formula & system & functional & remark & result \\
\hline
cobalt substituting for nickel at the Σ5 (210)[001] symmetric tilt grain boundary in fluorite NiSi$_2$ & one solute atom per 1.30 nm² & r2SCAN & not checked against measurements & lowest segregation energy, referenced to a substitutional site in bulk NiSi$_2$ (negative values favour segregation) 0.11 eV \\
Al in place of Si at the coincidence phase boundary where Si-terminated NiSi$_2$(111) meets Si-terminated 3C-SiC(111) & substituting for Si 1.0 Å from the interface plane, one solute atom per 1.13 nm², matched at 9:13 surface cells, rotated by 13.9°, SiC strained by 2.9% and 2.9% & r2SCAN & not checked against measurements; an idealized interface, with no sites tried inside the SiC & impurity segregation energy with respect to a substitutional lattice site in bulk NiSi$_2$ (negative if bound) 0.66 eV \\